Computed values

At the PET-OMat-S (machine-learned potential) level, an In_Ga (q = 0) center in InGaPAs (space group C222) (32-atom supercell, -2.4% in-plane biaxial strain, (110)-oriented in the ordered crystal's frame, pure-element reservoirs) shows a formation energy of 0.4 eV.